First-principles data

At the GW (G0W0 from PBE) level, Al2O6ScY (P-3m1, No. 164) shows a computed direct band gap of 5.937 eV.